{"compound": "In5Ga3O12", "space_group": "P1", "system": "(001) plane strained biaxially by +2%", "method": "DFT-PBE", "CBM effective mass [m_0]": 0.13}
{"compound": "YScAl2N4", "space_group": "C2/m", "method": "DFT-r2SCAN", "remark": "doubtful", "CBM effective mass [m_0]": 0.36}
{"compound": "Ga2AlB3N6", "space_group": "P-6", "method": "r2SCAN+rVV10", "CBM effective mass [m_0]": 0.50}
{"compound": "Ba2YTaO6", "space_group": "P4/mmm", "system": "+2% uniaxial strain along [110]", "method": "DFT-PBEsol", "remark": "doubtful", "CBM effective mass [m_0]": 0.63}
{"compound": "wurtzite CdSe", "space_group": "P63mc", "system": "at 2 GPa", "method": "DFT (LDA)", "CBM effective mass [m_0]": 0.05, "experimental value": "CdSe (P63mc) at ambient pressure: electron mass = 0.13 m_e (at Γ)"}
{"compound": "AlB3N4", "space_group": "Imm2", "system": "external pressure of 1.5 GPa", "method": "DFT (LDA)", "remark": "doubtful", "CBM effective mass [m_0]": 0.64}
{"compound": "HfSnO4", "space_group": "R-3m", "method": "DFT-r2SCAN", "CBM effective mass [m_0]": 0.38}
{"compound": "KNaH2O2", "space_group": "Pm", "method": "PBE+D3", "CBM effective mass [m_0]": 0.48}
{"compound": "HfZrSn2S8", "space_group": "Pm", "system": "biaxially strained by +2% in the (001) plane, cell otherwise fixed", "method": "r2SCAN+D3(BJ)", "CBM effective mass [m_0]": 0.81}
{"compound": "GaB4N3As2", "space_group": "Cm", "method": "r2SCAN+rVV10", "CBM effective mass [m_0]": 0.53}
{"compound": "Bi2GaSbTe6", "system": "sheet", "method": "DFT-PBEsol", "remark": "doubtful", "CBM effective mass [m_0]": 0.14}
{"compound": "YGe2SbTe5", "space_group": "P3m1", "method": "rVV10", "CBM effective mass [m_0]": 0.24}
{"compound": "Bi5SbSe9", "system": "sheet", "method": "optB88-vdW", "CBM effective mass [m_0]": 0.12}
{"compound": "thortveitite-type Cd2V2O7", "method": "DFT-r2SCAN", "CBM effective mass [m_0]": 1.53}
{"compound": "BaSrZn2O2S2", "space_group": "Amm2", "system": "(001) plane strained biaxially by -0.75%", "method": "DFT-PBEsol", "CBM effective mass [m_0]": 0.43}
{"compound": "PbBi2Se4", "system": "sheet", "method": "SCAN", "CBM effective mass [m_0]": 0.12}